Crystal & Symmetry & Case & measured & Theory & Remark & Result \\
\hline
Br₆LaRbSn & P312, No. 149 & - & - & vdW-DF2 & doubtful & hole mass (harmonic mean over directions) 3.643 m_e \\
CdCsP & P6₃/mmc, No. 194 & - & - & GGA-PBEsol & - & elastic constant C13 9.72 GPa; elastic constant C33 43.56 GPa; elastic constant C44 13.49 GPa; Poisson's ratio (Hill average) 0.241; longitudinal speed of sound in a polycrystal 3.473 km/s; transverse speed of sound in a polycrystal 2.027 km/s \\
NbW₃ & Immm, No. 71 & at 2 gigapascals & - & HSE & - & density of states within about 0.2 eV of the Fermi level 0.305 states/eV per atom; mean Fermi velocity 9.082 10⁵ m/s \\
Cu₅Ir₄Pd & P2/m, No. 10 & - & - & GGA-PBEsol & - & computed band gap 0.00 eV \\
Ag₃Al₂InZr₆ & Cmmm, No. 65 & - & - & AM05 & - & computed band gap 0.00 eV \\
AlIrTiZn & F4̄3m, No. 216 & -2% uniaxial deformation along [111] & - & PBEsol on HSE06 bands + SOC & - & electron mobility at 300 K (mean over directions) 33.13 cm²/(V s); electron mobility at 300 K (along the stress) 33.04 cm²/(V s); electron mobility at 300 K (across the stress, on average) 33.17 cm²/(V s); hole mobility at 300 K (mean over directions) 100.4 cm²/(V s); hole mobility at 300 K (along the stress) 106.1 cm²/(V s); hole mobility at 300 K (across the stress, on average) 97.49 cm²/(V s) \\
AuCl₃CsK₃ & Pm3̄m, No. 221 & - & - & GGA-PBEsol & - & volume 35.3 Å³ per atom \\
HgS₂Te₄Zn₅ & P3m1, No. 156 & - & - & PET-OMat-S (machine-learned potential) & - & bulk modulus 45 GPa \\
GeYZn₂ & P4/mmm, No. 123 & (001) plane strained biaxially by +2.4%, remaining dimensions unchanged & - & r²SCAN & - & mean distance to the nearest neighbour 2.984 Å; shortest distance from Ge to its first shell of neighbours 2.984 Å; longest distance from Ge to its first shell of neighbours 3.043 Å \\
BrF₂IO₂Sn₄ & Cmm2, No. 35 & - & - & GGA-PBEsol & - & mean electron effective mass 0.29 electron masses \\
La₂PdSi & Amm2, No. 38 & - & - & HSE & - & computed band gap 0.00 eV \\
Ba₂CdMgSe₆Zn₂ & C2/m, No. 12 & under biaxial strain of +1.6% in the (010) plane & - & PET-MAD-S 1.6 (machine-learned potential) & - & volume 26.3 Å³ per atom \\
In2Al5As5P2 & R3m & - & - & GGA-PBEsol & - & formation energy -0.36 eV per atom \\
Pd₃S₂ & R32, No. 155 & - & - & WC & - & computed band gap 0.00 eV \\
LiGaSeS & I212121 & - & - & WC & - & formation energy -0.96 eV per atom \\
Mg2PbSiAs4 & I-4 & - & - & r²SCAN & - & lowest optical phonon at the zone centre (negative if imaginary) 63.85 cm⁻¹ \\
In₃O₄V & Imm2, No. 44 & - & - & SG4 & - & computed smallest direct gap 1.085 eV \\
CuIr₂Zr & P4/mmm, No. 123 & - & - & LDA & doubtful: it includes the strain energy of another functional's geometry & formation energy -0.53 eV per atom \\
antiperovskite AlCLa₃ & - & - & - & MACE-MPA-0 (machine-learned potential) & - & volume 26.7 Å³ per atom \\
CsLi₂Sb & R3̄m, No. 166 & - & - & HSE12 & without LO-TO splitting & highest zone-center phonon frequency 377 cm⁻¹ \\
Hf₂PtSi₂ & Immm, No. 71 & - & - & HSE & - & elastic Debye temperature 384.7 K \\
Pt₄S₅Se₃ & P3m1, No. 156 & - & - & r2SCAN+rVV10 & doubtful: it includes the strain energy of another functional's geometry & formation energy -0.48 eV per atom \\
Pd₅Zn & Cmmm, No. 65 & - & - & r²SCAN & - & volume 14.6 Å³ per atom \\
Ge₂O₆Zr & Cm, No. 8 & - & - & LDA & doubtful: it includes the strain energy of another functional's geometry & formation energy -2.56 eV per atom \\
Al₂As₃Ga₂Sb & Pmm2, No. 25 & under biaxial strain of +0.75% in the (001) plane & - & GFN1-xTB (tight binding) & - & energy relative to the unstrained cell 0.605 meV/atom; mean in-plane stress, positive in tension 0.528 GPa \\
Al₄SSe₅ & P1, No. 1 & - & - & AM05 & - & hole mass (harmonic mean over directions) 1.158 m_e; energy of mixing from Al2Se3 and Al2S3 in the Cc structure 5.022 meV/atom \\
Au₄Ba₂GaIn₂Zn & C222, No. 21 & under biaxial strain of +2% in the (001) plane & - & GGA-PBEsol & - & lowest optical phonon at the zone centre (negative if imaginary) 23.81 cm⁻¹ \\
Sb₃Sc₄Se & Cmmm, No. 65 & - & - & HISS & - & lowest optical phonon at the zone centre (negative if imaginary) 73.64 cm⁻¹ \\
AlP & P4₂/mnm, No. 136 & - & AlP (F-43m): thermal conductivity 0.9 W/(cm K) (300 K); AlP (cubic, F-43m): thermal conductivity 92 W/(m K) & r²SCAN & - & lowest optical phonon at the zone centre (negative if imaginary) 50.63 cm⁻¹; mean lattice thermal conductivity at 300 K 53.37 W/(m K); lattice thermal conductivity across the c axis at 300 K 45.72 W/(m K); lattice thermal conductivity along the c axis at 300 K 68.67 W/(m K); mean lattice thermal conductivity at 300 K with a single isotope of each element 53.37 W/(m K) \\
moncheite (PtTe₂) & - & (0001) plane strained biaxially by -2.4%, remaining dimensions unchanged & - & SevenNet-0 (machine-learned potential) & - & energy relative to the unstrained cell 8.786 meV/atom; mean in-plane stress, positive in tension -2.276 GPa \\
BaBrPtSr & P2₁/m, No. 11 & - & - & MACE-MPA-0 (machine-learned potential) & - & bulk modulus 22 GPa \\
HfS₃ & P2₁/m, No. 11 & shear strain of +5.4% between the [100] and [010] directions & - & rVV10 & - & lowest optical phonon at the zone centre (negative if imaginary) 66.83 cm⁻¹ \\